Simulation summary

According to PBE0, nickel substituting for lithium in rock-salt lithium hydride (12.5% Ni) has a calculated largest eigenvalue gap in the neighborhood of the Fermi level of 0.843 eV and a calculated E_gap (HOMO-LUMO) of 0.000 eV.

At the DFT-PBE level, the (10-10) surface of NbReSi (P-62m) (11.9 Å film) shows a γ_surf of 2.56 J m⁻².

According to PBE+D3(BJ), an atomically thin sheet of Ga2TeSe (R3m, no. 160) (3 layers) has a hole effective mass (harmonic mean over directions) of 1.189 mₑ.

At the rVV10 level, W4SeTe7 (P3m1, no. 156) shows a calculated largest eigenvalue gap in the neighborhood of the Fermi level of 0.498 eV and a calculated E_gap (HOMO-LUMO) of 0.498 eV.

According to optB86b-vdW, the (110) surface of B2 ScCu (Pm-3m) (18.5 Å film) has a N(E) within ~0.2 eV of EF of 0.831 states/eV per atom.

According to DFT-PBEsol, an atomically thin sheet of InBi2SbTe6 has a unit-cell parameter a of 4.282 Å, a unit-cell edge length b of 7.354 Å and a distance between the outermost atomic planes of 7.389 Å.

According to DFT-PBEsol, Sb substituting for Sn (site 1 of 2) in Sn (P63/mmc) (12.5% Sb) has a unit-cell parameter a of 4.678 Å, an average of the 4 shortest interatomic distances from the doping site of 2.874 Å and a ΔV/V (per-atom volumes) of 2.471 %.

At the PW91 level, neutral silicon on the molybdenum site in MoSi3C4 (P3m1, no. 156) (32-atom cell) (remark: doubtful: the average over energy may be far from the value at the Fermi level itself, and can even change the other way) shows a N(E) within ~0.4 eV of EF of 0.220 states/eV per atom.

At the PET-OMAD-S (machine-learned potential) level, CuPt-ordered AlInP2 (R3m, no. 160) shows a polycrystalline shear modulus in the Voigt-Reuss-Hill approximation of 33.90 GPa, a Young's modulus (Voigt–Reuss–Hill average) of 88.09 GPa, an elastic stiffness constant C11 of 124.9 GPa, an elastic stiffness constant C12 of 50.20 GPa, an elastic stiffness constant C13 of 42.80 GPa and an elastic stiffness constant C33 of 136.9 GPa.

According to DFT-HSE06, TiHfN2F2 (Pm, no. 6) has a calculated largest eigenvalue gap in the neighborhood of the Fermi level of 3.163 eV and a calculated E_gap (HOMO-LUMO) of 3.163 eV.

At the RPBE level, AgMgN(010) surface (Pnma, no. 62) (7.1 Å film) (remark: doubtful) shows an electron work function of 3.82 eV.

According to DFT-PBEsol, KCsS3 (Cmc2_1, no. 36) has a conduction-band effective mass of 0.70 mₑ.

According to DFT (LDA), Co4Ru3(100) surface (C2/m, no. 12) (12.4 Å film) has a mean nearest-neighbour distance of 2.415 Å, a film thickness t from the outermost nuclear positions of 11.49 Å and a shortest interatomic distance d_min of 2.357 Å.

According to DFT-r2SCAN, C substituting for N in AcN (P63mc) (1 in 24) has a unit-cell parameter a of 4.297 Å, a lattice parameter c of 6.241 Å, an average of the 4 shortest interatomic distances from the doping site of 2.618 Å and a ΔV/V (per-atom volumes) of -0.015 %.

According to vdW-DF-C09, a (10-10) slab of ZrN (zirconium(III) nitride) (about 8 Å thick, with Mo for the outermost Zr) has an electron work function of 3.64 eV.

At the DFT-r2SCAN level, the (001) surface of Co (Fm-3m) (13.9 Å film) shows a N(E) within ~0.2 eV of EF of 0.670 states/eV per atom, a spin polarization ratio near the Fermi energy of -61.85 % and a highest spin moment of any atom of 2.010 μB.